Computed values

Sr-Pd-In compound SrPdIn (space group Pnma) by SevenNet-l3i5 (machine-learned potential) -> atomic volume 25.7 Å^3/atom